Computed values

| crystal | space group | system | theory | remark | result |
|---|---|---|---|---|---|
| AlTi<sub>2</sub>N MAX phase | - | isolated In impurity | r2SCAN meta-GGA | it replaces Al | dissolution energy at saturation 0.10 eV; solute misfit volume 4.3 Å³ per solute atom |
| Ge-I | - | In-vacancy complex (In<sub>Ge</sub>–V<sub>Ge</sub>) | HSE06 hybrid DFT | - | complex binding energy (In<sub>Ge</sub><sup>-</sup> + V<sub>Ge</sub><sup>0</sup> + h⁺ ⇌ (In<sub>Ge</sub>–V<sub>Ge</sub>)<sup>0</sup>, energy cost of separating the pair) 1.61 eV; complex binding energy (In<sub>Ge</sub><sup>-</sup> + V<sub>Ge</sub><sup>0</sup> ⇌ (In<sub>Ge</sub>–V<sub>Ge</sub>)<sup>-</sup>, energy cost of separating the pair) 1.48 eV; complex binding energy (In<sub>Ge</sub><sup>-</sup> + V<sub>Ge</sub><sup>-</sup> ⇌ (In<sub>Ge</sub>–V<sub>Ge</sub>)<sup>2-</sup>, energy cost of separating the pair) 1.27 eV; complex binding energy (In<sub>Ge</sub><sup>-</sup> + V<sub>Ge</sub><sup>2-</sup> ⇌ (In<sub>Ge</sub>–V<sub>Ge</sub>)<sup>3-</sup>, energy cost of separating the pair) 1.03 eV |
| Mo<sub>3</sub>WSe<sub>4</sub>S<sub>4</sub>(0001) surface | P3m1 | terminated by S over Mo, S and S, from the bulk band edges | r²SCAN+rVV10 | - | conduction band minimum below the vacuum level 4.72 eV |
| TmSb(111) surface | Fm-3m | terminated by a half layer of Tm over Sb | r²SCAN+rVV10 | - | surface energy 1.68 J/m2 |
| c-BN | - | C–C complex (C<sub>B</sub>–C<sub>N</sub>) | HSE06 hybrid DFT | - | complex binding energy (C<sub>B</sub><sup>+</sup> + C<sub>N</sub><sup>0</sup> ⇌ (C<sub>B</sub>–C<sub>N</sub>)<sup>+</sup>, energy cost of separating the pair) 1.16 eV; complex binding energy (C<sub>B</sub><sup>+</sup> + C<sub>N</sub><sup>-</sup> ⇌ (C<sub>B</sub>–C<sub>N</sub>)<sup>0</sup>, energy cost of separating the pair) 2.07 eV |
| double perovskite SmSr<sub>2</sub>SbO<sub>6</sub> | - | F at the O position, site 4e at 0.18 0.03 0.27 | HSE06 hybrid DFT | 4f levels left out | E(-/+) - E<sub>VBM</sub> 4.13 eV; E<sub>CBM</sub> - E(-/+) 1.50 eV |
| Na<sub>2</sub>RbBO<sub>3</sub> | Pmmn | O vacancy, site 4f at 0.54 0.25 0.66, in the growth that favours it most | r²SCAN with HSE06 band edges | further charges may be stable | defect formation energy E^f for a mid-gap Fermi level 1.19 eV |
| Sn0.619Zr0.381O2 | P42/mnm | random alloy | HSE06 hybrid DFT | - | calculated band gap with SOC 3.95 eV; calculated bowing parameter b of the energy gap -0.83 eV |
| ferroelectric orthorhombic HfO<sub>2</sub> | - | Y–Zr complex (Y<sub>Hf</sub>–Zr<sub>Hf</sub>) | HSE06 hybrid DFT | shallow levels aren't counted | highest stable charge state 1 e; lowest stable charge state q<sub>min</sub> -1 e |
| GaPt<sub>5</sub>Mg<sub>2</sub> | Pbam | one gallium and one magnesium atom with their lattice sites swapped, charge: 0 | r2SCAN meta-GGA | - | swap energy ΔE<sub>swap</sub> for two nearby atoms 0.89 eV |
| double perovskite RuHoBa<sub>2</sub>O<sub>6</sub>(111) surface | - | terminated by a half layer of Ho over BaO<sub>3</sub> | r2SCAN meta-GGA | 4f levels left out | energy of occupied surface states above the valence band maximum 0.29 eV; direction-averaged surface stress (tensile positive) 0.4 N/m |
| Bi6WO12 | R-3 | V on W's site | HSE06 hybrid DFT | - | E(2-/-) - E<sub>VBM</sub> 1.60 eV; E<sub>CBM</sub> - E(2-/-) 1.72 eV |